Simulation summary

A Ga atom (bonded to 4 O; 2.39 Å from the defect) at interstitial H (charge +1; as a hydroxyl; nearest metals Ga at 2.3 Å, Ga at 2.4 Å, Zn at 2.5 Å, Zn at 2.6 Å and Ga at 3.1 Å) in amorphous In-Ga-Zn-O (In:Ga:Zn = 1:4:1) was studied in LAK on r²SCAN geometries (remark: such values missed their lab check; a learned potential made the glass), where its quadrupole coupling C_Q of ⁷¹Ga equals -7.4 MHz.

Within r2SCAN meta-GGA, a Ga atom (bonded to 5 O; 2.99 Å from the defect) at an O vacancy with two H 4.2 and 7.2 Å away (charge +2; as one H on metal and a hydroxyl; the missing O was bonded to 3 Ga; the metals nearest to the vacant site are Ga at 1.9 Å, Ga at 2.2 Å, Ga at 2.3 Å, Ga at 3.0 Å and Ga at 3.0 Å) in amorphous In-Ga oxide (In:Ga = 1:5) (remark: such values missed their lab check; a learned potential made the glass) is found to have a quadrupole coupling C_Q of ⁷¹Ga of -7.6 MHz and a field-gradient asymmetry η of 0.41.